Calculated properties

r²SCAN gives V2TaAg2Se6 (C2/m) an electron density of states mass of 2.9 m_e, an effective density of conduction states at 300 K of 1.2e+20 per cm³, a distance to the next conduction band of its spin of 0.13 eV, a hole mass of 1.9 m_e, a hole density of states mass of 2.8 m_e and an effective density of valence states at 300 K of 1.2e+20 per cm³.
r²SCAN predicts that SnAu2Y2 (P4_2/mnm) has a unscreened plasma energy of free electrons of 3.38 eV, a least unscreened plasma energy over polarisations of 2.78 eV, a lowest plasmon of 13.50 eV, a plasmonic quality −ε1/ε2 at 633 nm of 0.03, a sunlight absorbed by an opaque piece of 38 % and a daylight through a 10 nm film of 21 %.
r²SCAN predicts that PdRhZr (Cmmm) has a volume of 16 Å³ per atom.
r²SCAN gives Ga2Cu4LaCa2 (C2/m) a quadrupole coupling size (La) of 54.2 MHz, a highest NQR line (La) of 11.2 MHz, a field gradient Vzz (Ga) of 3.77 ×10²¹ V/m², a field gradient's asymmetry (Ga) of 0.43, a quadrupole coupling size (Ga) of 15.6 MHz and a highest NQR line (Ga) of 8.02 MHz.